Computed values

## Ta8Al (No. 139), neutral missing tantalum atom (VTa) (next to 1 Al and 13 Ta), 27-atom cell, Al-rich
HSE06 results
remark: doubtful: it includes the strain energy of another functional's geometry
energy of formation: 2.9 eV

## NbFe4Pd (No. 216), neutral niobium antisite on the palladium site (NbPd), 24-atom cell, from the pure elements
SevenNet-0 (machine-learned potential) results
energy of formation: -0.7 eV